formula	space group	system	functional	remark	result
monoclinic ZrO₂	P2₁/c	platinum on the zirconium site, charge +1, spin 1/2, about C1 symmetry, nucleus: Pt with 6 O at 1.93 to 2.10 Å, part of the defect, 1.93 Å from the atom with the most spin	DD-PBE0 on HSE06 geometries	-	spin-up minus spin-down electron count in the atom's Voronoi cell 0.294 electrons
HfSiO₄	I4₁/amd	pair made of aluminum on the silicon site and phosphorus on the silicon site, charge -1, spin 1/2, about C1 symmetry, nucleus: O with 1 P at 1.69 Å and 2 Hf at 2.11 to 2.17 Å, 1.69 Å from the atom with the most spin	PBEsol on HSE06 geometries	this charge is never the stable one	a_iso(¹⁷O) -139 MHz; anisotropic part b of the ¹⁷O hyperfine interaction (A∥ = a_iso + 2b) -24.7 MHz; eQV_zz/h at the ¹⁷O nucleus -3.91 MHz; spin-up minus spin-down electron count in the atom's Voronoi cell 0.163 electrons
Ag	Fm3̄m	Te substituting for Ag at the (111) coherent twin boundary	r²SCAN (VASP)	not checked against measurements	segregation energy at the site closest to the fault plane (negative = bound) -0.031 eV
α-quartz SiO₂(0001) with a geminal silanol density of 9.7 nm⁻²	-	etch step (*O)SiF3 + HCl(g) + NH3(g) → *OH + NH3(g) + SiClF3(g) (HCl breaking the last Si-O back bond, with NH3 as the proton's relay; once the site has reacted with 1 HF), lateral cell size: 1.44 nm²	HSE06-D3(BJ)//r²SCAN+rVV10 with a ωB97M-V cluster correction	not checked against measurements; a proton is already shared or passed in the adsorbed state	energy change on co-adsorbing the two unreacted molecules (negative means bound) -1.31 eV